Computed values

According to HSE06, Cl substitutional at the S site of freestanding single-layer 1T-PtS₂ (remark: such sites, shapes and spins missed their lab check) has a Cl–Pt bond length to the nearest neighbor (q = -1) of 2.38 Å and a Bader partial charge on the Cl atom, cell charge -1 of -0.45 e.